r²SCAN+rVV10 gives NaHoGe$_{2}$Te$_{4}$ (Pm) a V/N of 29.5 Å3/atom.
r²SCAN gives the (11-2) surface of Ba2Pd3PtTl2In2 (Pm) a surface energy per unit area of 0.68 J/m².
r²SCAN gives CsY$_{3}$Ru$_{8}$Ge$_{4}$Si$_{2}$As$_{2}$ (P4/mmm) a shear modulus of 51 GPa and an E-modulus of 129 GPa.
r²SCAN predicts that Ti$_{29}$N$_{30}$ (P3m1) has a magnetization M of 0.00 μ_B/atom.
r²SCAN gives Gd7ScSi6O24 (R3) a V/N of 12.6 Å3/atom.
r²SCAN+rVV10 predicts that W$_{10}$S$_{19}$ (Pmc2$_{1}$) has a density of 7.67 g/cm^3, a ΔE vs. competing phases of 36 meV per atom and a cohesive energy (E$_{coh}$) of 5.78 eV/atom.
r²SCAN+rVV10 predicts that NaAgAl$_{2}$Se$_{4}$ (I$\bar{4}$) has a magnetization M of 0.00 μ_B/atom.
r²SCAN+rVV10 gives the (100) surface of CsBI4 (F-43m) (remark: the crystal distorts in a learned potential) an electron affinity χ from a semilocal functional of 4.00 eV and a semi-local DFT ionization potential (IP) of 6.39 eV.
r²SCAN+U predicts that Ba2NiNbO6 (P63/mmc) has a shear modulus of 82 GPa and an E-modulus of 208 GPa.
r²SCAN gives TaReC (P4/nmm) a magnetization M of 0.00 μ_B/atom.
GW (G₀W₀@r²SCAN) predicts that 2H-silicon carbide has a calculated energy gap of 3.51 eV. Measurements on it find a band gap of 3.3 eV (2H).
r²SCAN gives PrNi$_{4}$B (P6/mmm) a shear modulus of 75 GPa and an E-modulus of 196 GPa.
HSE06 predicts that wurtzite GaN (P63mc) has a bulk modulus calculated with the HSE06 hybrid functional of 199 GPa, a shear modulus (HSE06) of 116 GPa and an E (HSE06) of 291 GPa. When it is measured, the bulk modulus is 195 GPa (wurtzite), the shear modulus is 118 GPa and the Young's modulus is 295 GPa (nanoindentation).
r²SCAN predicts that Mg$_{2}$Be$_{3}$(PO$_{4}$)$_{3}$(OH) (Ccc2) has a density of 2.43 g/cm^3 and a cohesive energy (E$_{coh}$) of 5.56 eV/atom.
r²SCAN gives Hf3GeN (Cmcm) a V/N of 16.1 Å3/atom.
r²SCAN+rVV10 gives Ga$_{3}$AlO$_{6}$ (Pna2$_{1}$) an electron effective mass for density of states calculations of 0.31 m_0, a density of states effective mass of holes m$_{dh}$ of 12.68 m_0, a minimum interband spacing to the next-higher band over near-edge electron states of 1.98 eV, an electron effective mass in the lightest direction of 0.31 m_0, an interband spacing to the next-higher band at the electron band edge of 2.20 eV and a minimum eigenvalue of the hole effective-mass tensor of 6.75 m_0.